Simulation summary

| Crystal | Space group | System | Functional | Remark | Result | experiment |
|---|---|---|---|---|---|---|
| tetragonal Li₂AcV₂O₆ | P4/mmm | double counting: following, bands: pbesol, kelvin: 600 | PBEsol+DMFT at 600 K | - | minimum of the magnetic-ion character at the VBM and at the CBM (DMFT, 0 if gapless or if the gap is set by a wide band) 0.00 % | - |
| monoclinic NaCaNi₂Ti₈N₁₂ | C2/m | - | r2SCAN | - | density ρ 4.75 g cm⁻³; decomposition energy (negative if stable) 54 meV/atom; atomisation energy per atom 5.90 eV/atom; total density of states (TDOS) at EF 0.17 per eV per atom | - |
| V2MnB2 | P4/mbm | - | r2SCAN | - | net magnetic moment μ 0.00 μ_B/atom | - |
| Cr3IrS6 | R-3 | - | r2SCAN | - | maximum atomic magnetic moment μ_max 2.66 Bohr magnetons; magnetization 0.20 T; E(lowest non-FM order) − E(FM) -26 meV per magnetic atom | - |
| Ru2Cu4Si | Cm | - | r2SCAN | - | formation energy per atom -0.14 eV/atom | - |
| rhombohedral Sr₃SnOS₄ | R3c | - | r2SCAN | - | formation energy per atom -2.03 eV/atom | - |
| triclinic CuNb₂Br₂F₁₂ | P1̄ | - | rev-vdW-DF2 | - | calculated offset of the lowest direct gap above the band gap Eg in a free-standing single layer 0.08 eV; depth of the highest occupied state below the vacuum level in an isolated layer 8.23 eV; vacuum potential step across an isolated monolayer 0.00 eV; calculated Eg(monolayer) − Eg(bulk) 0.05 eV; net magnetic moment per unit area of a freestanding monolayer 0 μB per nm² | - |
| orthorhombic HfPdSi | Pnma | - | r2SCAN | - | calculated bandgap energy 0.00 eV | - |
| orthorhombic Ti₂GeSi₃ | Pmmn | - | r2SCAN+DMFT at 600 K with a fixed double counting, paramagnetic | - | paramagnetic DMFT band gap 0.0 eV; m*/m_DFT from DMFT 1.10; DMFT electronic specific heat coefficient per formula unit 3.0 mJ/(mol K²); largest equal-time local moment ⟨m_z²⟩^(1/2) from dynamical mean-field theory (DMFT) 1.62 Bohr magnetons; largest long-lived local moment along one axis in paramagnetic DMFT 0.10 Bohr magnetons | - |
| tetragonal Ni₂Pd₄Te | P4/mmm | u: 8.5, double counting: fixed, bands: pbesol, kelvin: 600 | PBEsol+DMFT at 600 K with U = 8.5 eV and a fixed double counting | - | minimum of the magnetic-ion character at the VBM and at the CBM (DMFT, 0 if gapless or if the gap is set by a wide band) 0.00 % | - |
| monoclinic LaNb₃Ga₂B₄ | P2/c | - | r2SCAN | - | decomposition energy (negative if stable) 44 meV/atom; total density of states (TDOS) at EF 0.38 per eV per atom | - |
| MgAl2Se4 | Fd-3m | reaction: release_Se | the RPA on a reaction (on r2SCAN's orbitals) | - | ΔE (RPA) for Se(s) loss 1.78 eV per Se atom | - |
| thortveitite (Sc2Si2O7) | C2/m | (110) surface | r2SCAN | - | specific surface energy 1.04 J m-2 | - |
| hexagonal hafnium mononitride (HfN) | P6₃/mmc | (101̄0)-oriented surface | r2SCAN | - | work function φ 3.56 eV | HfN (Fm-3m): work function = 3.7 eV |
| trigonal ZnGaN₂ | P3m1 | spin polarization neglected | r2SCAN | - | formation energy per atom -0.28 eV/atom | - |
| rhombohedral CoTcO₃ | R3̄ | - | r2SCAN | - | atomic volume 10.5 A^3/atom | - |
| cubic perovskite barium iridium trioxide | - | - | r2SCAN | - | density ρ 9.60 g cm⁻³; atomisation energy per atom 5.25 eV/atom; total density of states (TDOS) at EF 0.581 per eV per atom | BaIrO3 (5H, C2/m): density = 9.08 g/cm³ (crystallographic density) |
| orthorhombic BaZnTi₂N₄ | Ama2 | - | r2SCAN | - | density ρ 4.41 g cm⁻³ | - |
| monoclinic Cu₇PtO₆ | C2/m | - | r2SCAN+U | - | maximum atomic magnetic moment μ_max 0.65 Bohr magnetons; magnetization 0.00 T; E(lowest non-FM order) − E(FM) -17 meV per magnetic atom | - |
| K3SnTe3 | C2/m | - | r2SCAN | - | K0 14 GPa | - |
| RbTiTe2 | R-3m | (11-23) surface | r2SCAN+rVV10 | perhaps lowered by a distortion | specific surface energy 0.31 J m-2 | - |
| tetragonal Mn₂Ir | I4/mmm | (101)-oriented surface | r2SCAN | - | work function φ 4.23 eV | - |
| monoclinic InVO4 | C2/m | - | r2SCAN | - | formation energy per atom -2.27 eV/atom | - |
| monoclinic Cs₆InSb₃ | P2₁/m | - | r2SCAN+rVV10 | - | calculated bandgap energy 1.03 eV | - |